We ran DFT-PBEsol on Mg substituting for Bi in Bi4Si3O12 (space group I-43d) (1 in 8) (remark: doubtful: the moment doesn't fit the electron count, so bands are partly filled on this k-mesh) and found that its total magnetization of the cell is 0.881 Bohr magnetons and its max. atomic spin moment m_s is 0.041 Bohr magnetons.
When Hf_Bi in a sheet of NiBi2F8 (1 of 6 replaced) is calculated with DFT-PBEsol (remark: not the ground state), the total magnetization of the cell is 5 Bohr magnetons and the max. atomic spin moment m_s is 1.469 Bohr magnetons.
When Va_Mg^{×} in RbMgBO3 (space group P213) (periodic cell with 24 atoms) is calculated with r²SCAN+SOC, the total magnetization of the cell is 2 Bohr magnetons, the max. atomic spin moment m_s is 0.324 Bohr magnetons and the magnitude of the largest atomic orbital magnetic moment is 0.003 Bohr magnetons.
When S substituting for O in Ba2OsBiO6 (space group R-3) (1 in 18) is calculated with r²SCAN+D3(BJ) (remark: not the ground state), the total magnetization of the cell is 9 Bohr magnetons and the max. atomic spin moment m_s is 1.589 Bohr magnetons.
When Tl_Hg in CdHgTe2 (space group P3m1) (1 of 9 replaced) is calculated with HLE17 (remark: doubtful: the moment doesn't fit the electron count, so bands are partly filled on this k-mesh), the total magnetization of the cell is 0.500 Bohr magnetons and the max. atomic spin moment m_s is 0.080 Bohr magnetons.
When Pt substituting for Co in Ru2IrCo (space group P-6m2) (25% Pt) is calculated with DFT (r2SCAN) (remark: doubtful), the total magnetization of the cell is 4.555 Bohr magnetons.
We ran hybrid DFT (HSE06) on In substituting for Mo in MgMoF6 (space group R-3) (1 in 4) and found that its total magnetization of the cell is 5 Bohr magnetons and its max. atomic spin moment m_s is 1.456 Bohr magnetons.
We ran DFT (r2SCAN) on Ca_La in perovskite lanthanum indium oxide (1 of 8 replaced) (remark: doubtful: the moment doesn't fit the electron count, so bands are partly filled on this k-mesh) and found that its total magnetization of the cell is 0.728 Bohr magnetons and its max. atomic spin moment m_s is 0.042 Bohr magnetons.
When La_K^{×} in KLaFe2O6 (space group P4/mmm) (periodic cell with 40 atoms) is calculated with HISS (remark: doubtful), the total magnetization of the cell is 34 Bohr magnetons.
When Va_Ga^{×} (next to 4 As) in Ga4As3Sb (space group Pmm2) (periodic cell with 32 atoms) is calculated with DFT-PBEsol (remark: doubtful), the total magnetization of the cell is 0.931 Bohr magnetons and the max. atomic spin moment m_s is 0.061 Bohr magnetons.
We ran DFT (LDA) on Re substituting for Bi in rhombohedral Bi2Se3 (space group R-3m) (1 in 14) (remark: doubtful: the moment doesn't fit the electron count, so bands are partly filled on this k-mesh) and found that its total magnetization of the cell is 2.18 Bohr magnetons and its max. atomic spin moment m_s is 1.485 Bohr magnetons.
When Va_Al^{×} (site 1 of 2) in ScAl3N4 (space group Amm2) (periodic cell with 64 atoms) is calculated with DFT (r2SCAN), the total magnetization of the cell is 3 Bohr magnetons and the max. atomic spin moment m_s is 0.639 Bohr magnetons.